## GaSiGe2 [P-1]
MACE-MPA-0 (machine-learned potential) results
energy difference ΔE with respect to the P2 ordered configuration: -14.12 meV per atom